First-principles data

magnesium nickel oxide (Mg₂NiO₃) (Immm), temperature: 300, grain: 20 by Boltzmann equation in PET-OMat, on a structure that the potential relaxed and DFT didn't → ratio of coherences' conductivity κC to total lattice thermal conductivity at 300 K (Boltzmann equation, machine-learned force field) 2.05 %, proportion of heat-carrying phonon scattering due to 4-phonon interactions at 300 K (Peierls-Boltzmann equation, machine-learning force field) 7.3 %, MFP below which phonons contribute 50% of κ_lat at 300 K (ML potential, BTE) 107.8 nm, a-axis lattice thermal conductivity at 300 K (BTE, machine-learned potential) 26.56 W/m·K, κL along b at 300 K (BTE, MLIP) 22.58 W/m·K, c-axis κ_lat at 300 K from Boltzmann transport with a machine-learned force field 25.01 W/m·K
cesium tin telluride (Cs₂SnTe₃) (P-1), temperature: 300 by Boltzmann equation in PET-MAD, on a structure that the potential relaxed and DFT didn't → ratio of coherences' conductivity κC to total lattice thermal conductivity at 300 K (Boltzmann equation, machine-learned force field) 31.88 %, proportion of heat-carrying phonon scattering due to 4-phonon interactions at 300 K (Peierls-Boltzmann equation, machine-learning force field) 15.3 %, MFP below which phonons contribute 50% of κ_lat at 300 K (ML potential, BTE) 5.2 nm, a-axis lattice thermal conductivity at 300 K (BTE, machine-learned potential) 0.34 W/m·K, κL along b at 300 K (BTE, MLIP) 0.25 W/m·K, c-axis κ_lat at 300 K from Boltzmann transport with a machine-learned force field 0.27 W/m·K
rubidium mercury aluminum selenide (RbHgAlSe₃) (P2₁/c), temperature: 300 by Boltzmann equation in PET-MAD, on a structure that the potential relaxed and DFT didn't → ratio of coherences' conductivity κC to total lattice thermal conductivity at 300 K (Boltzmann equation, machine-learned force field) 37.00 %, proportion of heat-carrying phonon scattering due to 4-phonon interactions at 300 K (Peierls-Boltzmann equation, machine-learning force field) 15.0 %, MFP below which phonons contribute 50% of κ_lat at 300 K (ML potential, BTE) 4.0 nm, a-axis lattice thermal conductivity at 300 K (BTE, machine-learned potential) 0.24 W/m·K, κL along b at 300 K (BTE, MLIP) 0.16 W/m·K, c-axis κ_lat at 300 K from Boltzmann transport with a machine-learned force field 0.50 W/m·K
Sc10O6Se9 (P-1), temperature: 300 by Boltzmann equation in PET-MAD, on a structure that the potential relaxed and DFT didn't → ratio of coherences' conductivity κC to total lattice thermal conductivity at 300 K (Boltzmann equation, machine-learned force field) 19.11 %, proportion of heat-carrying phonon scattering due to 4-phonon interactions at 300 K (Peierls-Boltzmann equation, machine-learning force field) 5.7 %, MFP below which phonons contribute 50% of κ_lat at 300 K (ML potential, BTE) 36.7 nm, a-axis lattice thermal conductivity at 300 K (BTE, machine-learned potential) 2.78 W/m·K, κL along b at 300 K (BTE, MLIP) 2.49 W/m·K, c-axis κ_lat at 300 K from Boltzmann transport with a machine-learned force field 2.47 W/m·K
Zn₂AsN₃ (Cmc2₁), temperature: 300 by Boltzmann equation in PET-MAD, on a structure that the potential relaxed and DFT didn't → ratio of coherences' conductivity κC to total lattice thermal conductivity at 300 K (Boltzmann equation, machine-learned force field) 0.61 %, proportion of heat-carrying phonon scattering due to 4-phonon interactions at 300 K (Peierls-Boltzmann equation, machine-learning force field) 5.0 %, MFP below which phonons contribute 50% of κ_lat at 300 K (ML potential, BTE) 300.1 nm, a-axis lattice thermal conductivity at 300 K (BTE, machine-learned potential) 39.72 W/m·K, κL along b at 300 K (BTE, MLIP) 40.54 W/m·K, c-axis κ_lat at 300 K from Boltzmann transport with a machine-learned force field 42.37 W/m·K
magnesium zinc nitride (Mg₂ZnN₂) (R-3m), temperature: 300, grain: 20 by Boltzmann equation in PET-MAD, on a structure that the potential relaxed and DFT didn't → ratio of coherences' conductivity κC to total lattice thermal conductivity at 300 K (Boltzmann equation, machine-learned force field) 0.60 %, proportion of heat-carrying phonon scattering due to 4-phonon interactions at 300 K (Peierls-Boltzmann equation, machine-learning force field) 5.0 %, MFP below which phonons contribute 50% of κ_lat at 300 K (ML potential, BTE) 72.6 nm, a-axis lattice thermal conductivity at 300 K (BTE, machine-learned potential) 29.71 W/m·K, κL along b at 300 K (BTE, MLIP) 29.71 W/m·K, c-axis κ_lat at 300 K from Boltzmann transport with a machine-learned force field 40.75 W/m·K
Pb2Mn3O8 (C2/m), temperature: 300 by Boltzmann equation in PET-OMat, on a structure that the potential relaxed and DFT didn't → ratio of coherences' conductivity κC to total lattice thermal conductivity at 300 K (Boltzmann equation, machine-learned force field) 4.70 %, proportion of heat-carrying phonon scattering due to 4-phonon interactions at 300 K (Peierls-Boltzmann equation, machine-learning force field) 4.2 %, MFP below which phonons contribute 50% of κ_lat at 300 K (ML potential, BTE) 21.2 nm, a-axis lattice thermal conductivity at 300 K (BTE, machine-learned potential) 2.31 W/m·K, κL along b at 300 K (BTE, MLIP) 5.51 W/m·K, c-axis κ_lat at 300 K from Boltzmann transport with a machine-learned force field 7.78 W/m·K
magnesium zinc vanadium oxide (Mg₃ZnVO₅) (R3m), temperature: 300 by Boltzmann equation in PET-OMat, on a structure that the potential relaxed and DFT didn't → ratio of coherences' conductivity κC to total lattice thermal conductivity at 300 K (Boltzmann equation, machine-learned force field) 8.51 %, proportion of heat-carrying phonon scattering due to 4-phonon interactions at 300 K (Peierls-Boltzmann equation, machine-learning force field) 11.1 %, MFP below which phonons contribute 50% of κ_lat at 300 K (ML potential, BTE) 7.3 nm, a-axis lattice thermal conductivity at 300 K (BTE, machine-learned potential) 8.78 W/m·K, κL along b at 300 K (BTE, MLIP) 8.78 W/m·K, c-axis κ_lat at 300 K from Boltzmann transport with a machine-learned force field 3.82 W/m·K
beryllium silicon nitride (P-4m2), temperature: 300, grain: 20 by Boltzmann equation in PET-MAD, on a structure that the potential relaxed and DFT didn't → ratio of coherences' conductivity κC to total lattice thermal conductivity at 300 K (Boltzmann equation, machine-learned force field) 0.03 %, proportion of heat-carrying phonon scattering due to 4-phonon interactions at 300 K (Peierls-Boltzmann equation, machine-learning force field) 2.4 %, MFP below which phonons contribute 50% of κ_lat at 300 K (ML potential, BTE) 138.8 nm, a-axis lattice thermal conductivity at 300 K (BTE, machine-learned potential) 291.13 W/m·K, κL along b at 300 K (BTE, MLIP) 291.13 W/m·K, c-axis κ_lat at 300 K from Boltzmann transport with a machine-learned force field 156.71 W/m·K
nickel oxide (Ni₇O₁₀) (P2/m), temperature: 300 by Boltzmann equation in PET-OMat, on a structure that the potential relaxed and DFT didn't → ratio of coherences' conductivity κC to total lattice thermal conductivity at 300 K (Boltzmann equation, machine-learned force field) 3.76 %, proportion of heat-carrying phonon scattering due to 4-phonon interactions at 300 K (Peierls-Boltzmann equation, machine-learning force field) 3.5 %, MFP below which phonons contribute 50% of κ_lat at 300 K (ML potential, BTE) 32.9 nm, a-axis lattice thermal conductivity at 300 K (BTE, machine-learned potential) 7.65 W/m·K, κL along b at 300 K (BTE, MLIP) 25.56 W/m·K, c-axis κ_lat at 300 K from Boltzmann transport with a machine-learned force field 6.98 W/m·K
ZrWRe2N6 (Amm2), temperature: 300 by Boltzmann equation in PET-MAD, on a structure that the potential relaxed and DFT didn't → ratio of coherences' conductivity κC to total lattice thermal conductivity at 300 K (Boltzmann equation, machine-learned force field) 0.23 %, proportion of heat-carrying phonon scattering due to 4-phonon interactions at 300 K (Peierls-Boltzmann equation, machine-learning force field) 3.5 %, MFP below which phonons contribute 50% of κ_lat at 300 K (ML potential, BTE) 90.6 nm, a-axis lattice thermal conductivity at 300 K (BTE, machine-learned potential) 19.37 W/m·K, κL along b at 300 K (BTE, MLIP) 45.80 W/m·K, c-axis κ_lat at 300 K from Boltzmann transport with a machine-learned force field 46.13 W/m·K
lanthanum magnesium vanadium nitride (LaMg₂VN₄) (P3₁21), temperature: 300 by Boltzmann equation in PET-MAD, on a structure that the potential relaxed and DFT didn't → ratio of coherences' conductivity κC to total lattice thermal conductivity at 300 K (Boltzmann equation, machine-learned force field) 21.61 %, proportion of heat-carrying phonon scattering due to 4-phonon interactions at 300 K (Peierls-Boltzmann equation, machine-learning force field) 7.6 %, MFP below which phonons contribute 50% of κ_lat at 300 K (ML potential, BTE) 16.5 nm, a-axis lattice thermal conductivity at 300 K (BTE, machine-learned potential) 2.26 W/m·K, κL along b at 300 K (BTE, MLIP) 2.26 W/m·K, c-axis κ_lat at 300 K from Boltzmann transport with a machine-learned force field 2.47 W/m·K